## zinc-blende cuprous bromide
rSCAN results
CBM effective mass: 0.18 m0
measured: electron mass 0.28 m_e (from emission band temperature shift, exciton-electron collision emission)

## InGaAlP3 in P3m1
DFT-LDA results
CBM effective mass: 0.11 m0